Simulation summary

cubic Ca2AuAg (Fm-3m) by MS0 => density of electronic states g(E) within roughly 0.4 eV on either side of the Fermi level 0.589 states/eV per atom
trigonal HfZr2C2N (P3m1), neutral vacancy on the C sublattice (next to 3 Hf and 3 Zr), 24-site supercell by HSE => density of electronic states g(E) within roughly 0.4 eV on either side of the Fermi level 0.190 states/eV per atom